* subsurface H_i in ScSi(010) (Sc termination), axes c < a < b, the most weakly bound atom of an adsorbed layer of 10.3 H atoms/nm² (6 per cell), with the others left on the surface, most stable site 2.15 to 4.3 Å deep: rev-vdW-DF2 smallest of the three hydrogen vibration frequencies in the rigid-lattice approximation 753 cm^-1, wavenumber ν̃ of the second highest of three localised hydrogen vibrations in a static lattice 769 cm^-1, vibrational wavenumber of H in the frozen host (highest of its three modes) 911 cm^-1